PBEsol run on trigonal Be₂C₂U (P3̄m1, trigonal) finished: energy to promote an f electron to empty band states (Hubbard-I limit) = 2.3 eV